First-principles data

According to PBEsol, TiRh3 (space group Pm-3m) has an electronic density of states near the Fermi level (within about 0.4 eV) of 0.874 states/eV per atom.